Simulation summary

Task: estimate the r2SCAN+rVV10 result for ordered ZnSe<sub>0.5</sub>Te<sub>0.5</sub> in P-4m2 (+3% [001] uniaxial strain, lateral dimensions fixed).
Answer: hole effective mass (harmonic mean over directions) 0.238 mₑ

Q: What does GGA-PBE give for In3P2As in I-4m2?
A: The hole effective mass (harmonic mean over directions) is 0.067 mₑ.